Computed values

crystal & theory & remark & grain-boundary energy, γ$_{GB}$ [J m⁻²] \\
\hline
the Σ85 (11 7 0)[001] symmetric tilt grain boundary in bcc W & RPBE & the same calculation in r2SCAN missed its lab check & 2.422 \\
the Σ51 (117)[1-10] symmetric tilt grain boundary in fcc Ir & PBEsol & the same calculation in r2SCAN missed its lab check & 1.858 \\
Σ11 (110) twist grain boundary in fcc Cu & PBEsol & the same calculation in r2SCAN missed its lab check & 0.991 \\